Computed values

[GGA-PBE] LiGaAs (No. 194): computed band gap = 0.0 eV
[rev-vdW-DF2] In3AlN4 (R-3m): computed band gap = 0.5 eV
[HSE06@PBE] cubic trirubidium antimonide: computed band gap = 1.2 eV [experiment: band gap = 1.0 eV (β)]
[r2SCAN+rVV10] L10 PdAu: computed band gap = 0.0 eV